Simulation summary

compound, method, remark, "ETS − EIS, with the adsorbed reactant as initial state [eV]"
the reaction Ta(NH)* → Ta* + NH* on N-terminated ε-TaN(10-11), optB88-vdW//rev-vdW-DF2, "the same calculation in rev-vdW-DF2 missed its lab check; the saddle has no imaginary mode on a rigid slab; the barrier may be far too high, as the path may not begin at the reactant's lowest pose", 1.09